Task: estimate the r²SCAN result for Nb on Hf's site next to interstitial O in monoclinic HfO2 in P21/c (charge -1).
Answer: net atomic charge from Bader analysis for one Hf atom 2.6 Å from the center of the defect 2.65 e, net atomic charge from Bader analysis for one Hf atom 2.7 Å from the center of the defect 2.66 e, net atomic charge from Bader analysis for one O atom 3.1 Å from the center of the defect -1.36 e, ⟨q_Bader⟩ over 3 O atoms at 3.2 Å from the defect centre -1.34 e, net atomic charge from Bader analysis for one O atom 3.3 Å from the center of the defect -1.35 e and ⟨q_Bader⟩ over 2 O atoms at 3.5 Å from the defect centre -1.29 e